DFT results

DFT-r2SCAN run on BaSrCu₄ intermetallic (P6/mmm, No. 191), (10-12) facet finished: E_vac − EF = 2.8 eV
DFT-r2SCAN run on titanium tungsten boride (TiWB₄) (P6/mmm, No. 191) finished: E_f = -0.6 eV atom⁻¹
DFT-PBE run on Th₂Zn intermetallic (I4/mcm, No. 140), (001) facet finished: γ_surf = 1.2 J/m²
DFT-r2SCAN run on cesium barium palladium arsenide (CsBaPd₄As₄) (P4/mmm, No. 123) finished: E_f = -0.7 eV atom⁻¹